formula	symmetry	case	functional	remark	result
amorphous SiO2 of low density	-	reaction Si-O + H2 → Si-H + H-O of one molecule with one Si-O bond, at one 1.64 Å bond picked for a low product, with the attacked Si bonded to 4 O, and the leaving O to 2 Si at an angle of 134° to the bond	rev-vdW-DF2 on r2SCAN+rVV10 geometries	the same calculation in r2SCAN+rVV10 missed its lab check on reaction energies; the glass is a bond-switching model	E(product) − E(empty glass) − E(free molecule) 0.55 eV
bcc-W Σ17(530)[001] STGB (solute: B)	-	interstitially segregated, 3.42 solute atoms per square nanometre	PBEsol + Landauer transport	the same calculation in r2SCAN missed its lab check on pure metals' clean boundaries; the solute changed the boundary's structure; the functionals differ widely on the added resistance; may not be converged	RA_doped − RA_clean -0.060 fΩ m²; specific resistance 1.33 fΩ m²; average reflection probability R 55.1 %; Landauer conductance divided by cross-sectional area 0.4140 ×10¹⁵ S/m²
reaction [Rh(H2O)6]³⁺ + NH2OH ⇌ [Rh(NH2OH)(H2O)5]³⁺ + H2O in aqueous solution	-	ligand, in any protonation state: hydroxylamine	ωB97M-V/SMD//B3LYP-D4 with no outer waters	this method missed its lab check; the method's mean absolute error on like measurements is 9.3 log units	common logarithm of the equilibrium binding constant at 25 °C 11.9; standard reaction free energy ΔG° at 25 °C -68.2 kJ/mol
amorphous oxide of In and Ga in the atomic ratio 1:5	-	Ga atom (neighbours O at 1.83, 1.83, 1.86 and 1.95 Å; nearest metal Ga at 2.75 Å; 3.12 Å from the defect) at an O vacancy (charge +2; the missing O was bonded to 3 Ga; nearest metals Ga at 2.2 Å, Ga at 2.6 Å, Ga at 2.9 Å, Ga at 3.1 Å and Ga at 3.1 Å)	r2SCAN meta-GGA	not checked against measurements; a learned potential made the glass; without the cell's charged background, about 0.2 eV higher per unit of positive charge; with the core hole its sign may differ	initial-state Ga 1s core-level binding energy shift relative to the Ga average in the defect-free film 1.03 eV; initial-state Ga 1s core-level binding energy shift relative to the same atom in the defect-free structure 0.48 eV
amorphous oxide with a metal composition of In:Ga:Zn = 2:1:1	-	O atom (neighbours Ga at 1.80 Å (which has 4 O), In at 2.09 Å (6 O), In at 2.19 Å (5 O)), no defects, quench #7, broadening = 1 eV, energy calibrated to expt. ZnO peak	LAK with a full core hole on r2SCAN geometries	not checked against measurements; a learned potential made the glass	cross section at the 1st of 3 maxima in the O K-edge NEXAFS spectrum 1.06 Mb; O K-edge absorption cross section at the 2nd of 3 peaks 0.67 Mb; O K-edge absorption cross section at the 3rd of 3 peaks 0.67 Mb
monoclinic zirconia	P2_1/c, No. 14	Ga atom occupying a Zr lattice site complexed with a N atom occupying an O lattice site, charge +1, spin 1/2, on the O site with 3 Zr at a mean 2.09 Å, about C1 symmetry, nucleus: Zr with 7 O at 2.02 to 2.37 Å, 3.29 Å from the atom with the most spin	r2SCAN on HSE06 geometries	this charge is never the stable one	e²qQ/h (⁹¹Zr) 37.7 MHz; net spin within the atom's Voronoi cell 0.009 electrons
argutite (germanium dioxide)	-	Ga atom occupying a Ge lattice site, charge 0, spin 1/2, about Cs symmetry, nucleus: Ge with 6 O at 1.83 to 2.00 Å, 2.0 Å from the atom with the most spin	PBEsol on HSE06 geometries	the sign means little, as η is near 1	⁷³Ge NQCC (eQV_zz/h) 13.2 MHz
hydroxylated (-111)-oriented monoclinic HfO2 surface with 2.3 × 10¹⁴ terminal and 2.3 × 10¹⁴ bridging OH per cm²	-	band of the umbrella of CH3 bonded to C (one mode per cell) at the reacting site after the step O-H* + ZnEt2 → O-ZnEt* + C2H6, cell area 1.3 nm²	DFT (PBEsol)	not checked against measurements; the product may have lower forms	absolute IR intensity A per cell (E-field perpendicular to the surface) 0.5 km/mol
diffusion of F along the fcc Rh Σ5 (310)[001] symmetric tilt GB	-	-	RPBE	the same calculation in r2SCAN missed its lab check	segregation energy from the Rh lattice interior, most stable bulk site as reference (negative = stable segregation) -1.32 eV
4H-silicon carbide	-	P atom occupying a C lattice site complexed with O at an interstitial site, 4H polytype, charge 0, spin 1/2, on the quasi-cubic site of C, about C1 symmetry, nucleus: Si with 1 O at 1.62 Å and 3 C at 1.85 to 1.89 Å, with the most spin	PBEsol on HSE06 geometries	this charge is never the stable one; probably depends on the cell's size; sensitive to the k-mesh	net spin within the atom's Voronoi cell 0.116 electrons
amorphous oxide of In and Ga in the atomic ratio 1:1	-	O atom (bonded to 3 In; 3.09 Å from the defect) at interstitial H (charge -1; as a hydroxyl; nearest metals Ga at 2.4 Å, Ga at 2.6 Å, Ga at 2.6 Å, In at 2.7 Å and In at 3.4 Å)	LAK on r2SCAN geometries	such values missed their lab check; a learned potential made the glass; metals trap two of the electrons, and in HSE06 such forms are almost never as stable as charge +1	NQCC C_Q for ¹⁷O 3.85 MHz
Si3Ge (P-4m2) with a substitutional Sn concentration of 3.8×10²⁰/cm³ (1.04% of Si lattice sites)	-	chemically ordered alloy, neutral supercell dopants, site coordinated by 2 Si + 2 Ge, host r2SCAN lattice constants, mm2 site symmetry, SOC neglected	HSE06 on r2SCAN geometries	not checked against measurements; another form is close in energy, and other methods may prefer it	scattering potential of the dopant for conduction electrons (product of cell volume and r.m.s. matrix element, wave vector change 0.57 Å⁻¹, 0.21 eV from the band edge) 16 eV Å³
bixbyite indium oxide	-	Ga atom occupying an In lattice site complexed with a Mo atom occupying an In lattice site, charge +1, spin 1, on the In site with 6 O at a mean 2.18 Å and the In site with 6 O at a mean 2.19 Å, about C1 symmetry, nucleus: In with 6 O at 2.11 to 2.28 Å, 3.38 Å from the atom with the most spin	r2SCAN on HSE06 geometries	-	quadrupolar coupling constant CQ of ¹¹⁵In -88.3 MHz; net spin within the atom's Voronoi cell 0.007 electrons
clean Mo(110)	-	C atom (bonded to H and 2 C, and to Mo of the surface; C-C 1.43 to 1.45 Å, C-surface Mo 2.53 Å; one of 3 alike) of intact adsorbed benzaldehyde, at a coverage of 0.89/nm²	RPBE ΔSCF on r2SCAN+rVV10 geometries	not checked against measurements	core-level C 1s binding-energy shift (relative to C bonded to H and 2 C in gaseous benzaldehyde, a mean over 3 such atoms, after adding the adsorbate-free surface's work function) -1.56 eV
cubic gallium phosphide	-	Pt atom occupying a Ga lattice site, net magnetization 1 μB (q = -2), 0 μB (q = -3)	HISS	this method missed its lab check	triple acceptor level (2−/3−) above Ev 2.40 eV; triple acceptor level (2−/3−) below Ec 0.14 eV
α-AlF3(01-12) at its fivefold-coordinated site	-	reaction Al* + 3 F* + 2 H2O(g) → Al vacancy + AlF(OH)2(g) + 2 HF(g) at a top Al atom (originally bonded to 5 F), 1.92 nm² surface cell	r2SCAN+rVV10	this method missed its lab check on which materials etch	overall reaction energy per atom removed 6.63 eV
reaction MoI* + H* → Mo* + HI* on Mo/Si-terminated tetragonal MoSi2(110)	-	-	rev-vdW-DF2	this method missed its lab check; no saddle, and the path may rise further	activation energy along the proposed path, from separately adsorbed reactants 1.78 eV
N vacancy near the interface of SiO2 on Si3N4 (model 2)	-	within a-Si3N4, 6.3 Å beyond interface 2, first shell of 3 Si	TASK	one site in one model; the glass itself may hold the carrier; the defect moves or rebonds away from this site; not converged with the cell's size; the same calculation in HSE06 missed its lab check	(-1/-3) charge transition level above the VBM of amorphous Si3N4 3.64 eV
protolytic elimination of HBr from SiBr4 + (CH3)3CNH2 to form SiBr3NHC(CH3)3 in the gas phase	-	-	transition-state theory with Eckart tunneling on PW6B95-D3(BJ)//ωB97X-D3(BJ)	the same calculation in ωB97M-V missed its lab check on rates	log10 of the high-pressure-limit rate constant (cm³ molecule⁻¹ s⁻¹) at 100 °C -20.9; log10 of the high-pressure-limit rate constant (cm³ molecule⁻¹ s⁻¹) at 200 °C -19.8; log10 of the high-pressure-limit rate constant (cm³ molecule⁻¹ s⁻¹) at 300 °C -19.0; log10 of the high-pressure-limit rate constant (cm³ molecule⁻¹ s⁻¹) at 400 °C -18.5
gas-phase ligand exchange Mo(N(CH3)2)4 + Al(CH3)3 → Mo(N(CH3)2)3(CH3) + Al(N(CH3)2)(CH3)2	-	-	r2SCAN-D4//ωB97X-D3(BJ)	not checked against measurements; a ground state's spin is unsure	298 K reaction enthalpy 5.2 kJ/mol
β-ZrF4(100) decorated with a single ZrF4 unit	-	reaction Zr(OiPr)3* + F* → ZrF(OiPr)3(g) at the added Zr atom (originally bonded to 6 F), 1.54 nm² surface cell	rev-vdW-DF2//r2SCAN+rVV10	not checked against measurements	desorption energy of the etching product 2.09 eV
ordered Sc0.125Al0.875N	Cm, No. 8	Ir atom occupying an Al lattice site, chemically ordered alloy, 2a site, 4 N neighbors, mean bond length 1.91 Å	HSE06 hybrid DFT	spin-orbit coupling matters here, and is left out; less sure for a partly filled d or f shell; the host's gap may be too narrow	double donor level (2+/+) above Ev 1.55 eV; double donor level (2+/+) below Ec 3.79 eV; donor level (+/0) above Ev 2.38 eV; donor level (+/0) below Ec 2.97 eV; acceptor level (0/−) above Ev 3.22 eV; acceptor level (0/−) below Ec 2.12 eV
amorphous oxide with a metal composition of In:Ga:Zn = 5:1:3	-	O atom (bonded to 4 In; 3.88 Å from the defect) at interstitial H (charge +1; as a hydroxyl; nearest metals In at 2.6 Å, In at 2.6 Å, In at 2.7 Å, In at 2.7 Å and In at 2.8 Å)	r2SCAN meta-GGA	such values missed their lab check; a learned potential made the glass; the sign means little, as η is near 1	NQCC C_Q for ¹⁷O -0.98 MHz; electric field gradient asymmetry parameter 0.94
the aqueous cleavage of the Si-O bond of Si(OSiH3)3-OH (a cluster model of SiO2) by NH2O⁻	-	3 further explicit waters, etchant at 1 mol/L, associative path	ωB97M-V/SMD//B3LYP-D4	this method missed its lab check	electronic energy of the first transition state (Si–O bond formation with hydrogen transfer) with respect to the isolated reactants -64.5 kJ/mol; electronic energy ΔE of the addition intermediate referenced to the free reactants -92.3 kJ/mol; electronic energy of the second transition state (Si–O bond breaking) with respect to the isolated reactants -23.0 kJ/mol; ΔEel(separated reactants → product complex) -29.9 kJ/mol
hexagonal La2O3	P-3m1	F on O's site next to Ge on La's site, in its lowest form at each charge	HSE06 hybrid DFT	its two charges lie on unlike sites or axes; not checked against measurements	transition level (2+/0) above Ev 3.37 eV; pressure derivative of the (+2/0) level position above the valence-band maximum 10 meV/GPa; pressure coefficient of the energy separation from the (+2/0) level up to the CBM -4 meV/GPa
amorphous oxide of In and Zn in the atomic ratio 1:3	-	O atom (bonded to 3 Zn; to 4 Zn without the defect; 1.65 Å from the defect) at interstitial H (charge +1; as a hydroxyl; nearest metals Zn at 2.4 Å, Zn at 2.5 Å, In at 2.6 Å, In at 2.9 Å and Zn at 2.9 Å)	r2SCAN meta-GGA	such values missed their lab check; a learned potential made the glass; includes a lasting rearrangement of the glass	NQCC C_Q for ¹⁷O 3.68 MHz; electric field gradient asymmetry parameter 0.08
Pca2₁ ZrO2 with 6.25% Ca on cation sites, compensated by vacancies on 3.12% of O sites	-	(001) film, in-plane biaxial strain +2%, a single quasi-random Zr30Ca2O62 configuration	r2SCAN+rVV10	not checked against measurements; the polar phase is strongly distorted	mean high-frequency relative permittivity 4.92
amorphous In-Ga-Zn oxide (In:Ga:Zn = 1:4:1)	-	O atom (bonded to 3 Ga; 2.85 Å from the defect) at an O vacancy (charge 0; the missing O was bonded to 2 Ga and 1 Zn; nearest metals Zn at 1.3 Å, Ga at 1.5 Å, Ga at 2.9 Å, Ga at 3.2 Å and Ga at 3.3 Å)	HSE06 on r2SCAN geometries	such values missed their lab check; a learned potential made the glass	NQCC C_Q for ¹⁷O 6.10 MHz
amorphous InGaZnO4 with 6.9 OH per nm²	-	band of the bend of OH bonded to two Zn (mixed with the bend of OH bonded to Ga; the higher in wavenumber of 2 such; one mode per cell) at the reacting site before the step O-H* + O-SiH2(NHtBu)* → (O)2SiH2* + tBuNH2 (earlier: SiH2(NHtBu)2 binds at O-H and loses NHtBu as tBuNH2), 1.2 nm² cell	DFT (PBEsol)	not checked against measurements; one small patch, and a learned potential made the glass; rough, from few k-points	IR intensity per cell summed over both in-plane directions 140 km/mol
nitrogen-vacancy–fluorine complex near the interface of Si3N4-capped polar GaN	-	a-Si3N4/GaN(0001) Ga-face, interface 1, 1.5 Å into the a-Si3N4	HSE06 hybrid DFT	one site in one model; the defect moves or rebonds away from this site	net magnetic moment (spin only) in charge state +1 1 Bohr magnetons; F–Si bond length, the shortest bond of the F atom, in charge state +1 1.723 Å; IAO charge of the F atom, charge state +1 -0.46 e; max. Hirshfeld spin per atom (Si, q = +1) 0.27 Bohr magnetons
amorphous oxide with a metal composition of In:Ga:Zn = 5:1:6	-	Zn atom (bonded to 4 O; 2.27 Å from the defect) at interstitial H (charge -1; as a hydroxyl; nearest metals Zn at 2.3 Å, Zn at 2.4 Å, Zn at 2.5 Å, In at 2.9 Å and Zn at 2.9 Å)	r2SCAN meta-GGA	such values missed their lab check; a learned potential made the glass; it may ionize in a larger cell; metals trap two of the electrons, and in HSE06 such forms are almost never as stable as charge +1; includes a lasting rearrangement of the glass	C_Q(⁶⁷Zn) 8.3 MHz; electric field gradient asymmetry parameter 0.32
aqueous-phase scission of the germanium–silicon bond in Ge(SiH3)2F-SiH3 (a molecular model for SiGe) by the OH⁻ ion	-	microsolvated by 3 extra waters, 1 mol/L etchant, associative route	r2SCAN-D4/SMD//B3LYP-D4	this method missed its lab check; the change with temperature is unreliable; ωB97M-V's barriers for Ge and SiGe are far above those from measured etch rates	log10 of the Eyring rate constant per bond (s⁻¹) at 80 °C and 1 M etchant -3.3